First-principles data

When MgLa3N (Pmmm) is calculated with WC, the DOS within ~0.2 eV of E_F is 1.106 states/eV per atom.
When Pt5ScSb (P4/mmm) (P = 3 GPa) is calculated with optB88-vdW, the DOS within ~0.2 eV of E_F is 0.169 states/eV per atom.
We ran WC on PbSiGe6 (I-4) ((110) in-plane biaxial strain of -0.75%) and found that its DOS within ~0.2 eV of E_F is 0.025 states/eV per atom.
We ran HSE06 on Ir2Ca3Sr2 (C2/m) and found that its DOS within ~0.2 eV of E_F is 0.408 states/eV per atom, its G_VRH is 17.58 GPa, its Hill Young's modulus E_H is 45.05 GPa, its Poisson's ratio (Voigt–Reuss–Hill average) is 0.281, its v_L (polycrystal) is 3.261 km/s and its aggregate shear-wave velocity V_S is 1.798 km/s.